{"compound": "YPd4Sb2", "space_group": "P42/mnm", "method": "SevenNet-0 (machine-learned potential)", "min. optical phonon freq. at Γ (imag. as negative) [cm^-1]": 24.54}